First-principles data

BEEF-vdW run on Cd4NbO9Ta in P3c1 (remark: doubtful: it includes the strain energy of another functional's geometry) finished: energy of formation = -1.92 eV per atom
PET-OMAD-S (machine-learned potential) run on BaBiPRu2 in I4mm finished: energy of formation = -0.54 eV per atom